DFT results

Within r²SCAN, the (107) surface of Ca2MgMn2P2O2 [I4/mmm] is found to have an ionization potential of 3.36 eV. Within r²SCAN, Ga₂WN₄ [Pna2₁] is found to have an average volume per atom of 13.3 A^3/atom. Fe3Cu5 [C2/m] was studied in r²SCAN, where its E_form equals 0.02 eV per atom. Within r²SCAN, Zn₂TiMoN₄ [I4/mmm] is found to have an E_form of -0.46 eV per atom. Within r²SCAN, BiRuO₃(OH)₂ [Cc] is found to have an energy relative to the most stable decomposition products of 63 meV per atom. Within r²SCAN, for one domain at 0 K, NaSrSb [F-43m] is found to have an abs(d_33) of 0.0 pC/N. BaVO3 [R-3m] was studied in r²SCAN, where its incompressibility equals 125 GPa. Fe₂Al₅Ge₃ [Cm] was studied in r²SCAN, where its average volume per atom equals 16.5 A^3/atom. Al₂MoO₅ [P2₁/c] was studied in r²SCAN, where its largest site-resolved magnetic moment equals 0.20 μ_B, its μ_0M equals 0.00 T, its Fermi-level spin polarization magnitude equals 0.00 % and its energetic preference for ferromagnetism over the lowest-lying alternative ordering equals -6 meV per magnetic atom. Within r²SCANh, Mn2BO4 [Pnma] is found to have a magnetic moment of 0.00 μB per atom. SrMg [Cmcm] was studied in the learned potential PET-MAD, at its own relaxed structure and not DFT's, where its volume V after geometry optimisation with a machine-learned force field equals 38.76 A^3/atom, its MLIP formation energy (MLIP-relaxed structures) equals -0.013 eV per atom and its energy relative to competing phases from a machine-learning potential at its own optimized geometries equals 82 meV per atom. Within r²SCAN, the (100) surface of Bi3Ni3O11 [Pn-3] is found to have a γ_surf of 0.91 J/m^2. Within r²SCAN+rVV10, MoAgAsS [Pmn21] is found to have a theoretical density of 6.95 g cm⁻³, an energy relative to the most stable decomposition products of 95 meV per atom and an E_coh of 4.22 eV per atom. Within r²SCAN, a (1 1 3)-oriented surface of LuVRu₄Sn₂ [P4/mmm] is found to have a γ_surf of 2.10 J/m^2. Within the learned potential PET-MAD, at its own relaxed structure and not DFT's, InNb2O6 [Pbcn] is found to have a volume V after geometry optimisation with a machine-learned force field of 12.01 A^3/atom, a MLIP formation energy (MLIP-relaxed structures) of -2.553 eV per atom and an energy relative to competing phases from a machine-learning potential at its own optimized geometries of 60 meV per atom. Within r²SCAN+rVV10, ScTi₃Sb₄ [R3] is found to have an average volume per atom of 20.3 A^3/atom. Within r²SCAN, TmSc₃O₆ [Pcca] (remark: 4f levels left out) is found to have a computed minimum direct band gap of 4.63 eV. Within r²SCAN, Mg₂Be₂ON₂ [R3̄m] is found to have a modulus of rigidity (G) of 165 GPa and a Young's modulus E of 382 GPa. Within r²SCAN, NaScGaZr2N5 [P3m1] is found to have an average volume per atom of 12.4 A^3/atom. Within r²SCAN+rVV10, Pt₄CuSb₃ [Ibam] is found to have a magnetic moment of 0.00 μB per atom. Sc2TiSnO6 [P-3c1] was studied in r²SCAN+rVV10, where its average volume per atom equals 13.6 A^3/atom. Within r²SCAN, Ca₄Ru₃SbO₁₄ [R3̄m] is found to have an average volume per atom of 12.2 A^3/atom. Within r²SCAN, Rb₃MgInSn₃ [P2₁/m] (spin polarization neglected) is found to have an average volume per atom of 42.8 A^3/atom. Fe₆Ta₄O₁₉ [P3̄1m] was studied in r²SCAN, where its energy lowering from the trial's own spin structure to the most stable one found, whether collinear or non-collinear equals 21.3 meV per magnetic atom, its frozen-geometry noncollinear (NCL) energy gain equals 25.8 meV per magnetic atom, its spin-spin angle θ_ij of the nearest noncollinear pair equals 120 °, its noncollinear (NCL) energy gain ΔE vs. the lowest collinear (CL) state equals 18.2 meV per magnetic atom, its energy gain of noncoplanar order over the lowest coplanar or collinear state equals 0.0 meV per magnetic atom and its stabilisation of the most favourable collinear or non-collinear magnetic structure with respect to FM equals 331 meV per magnetic atom.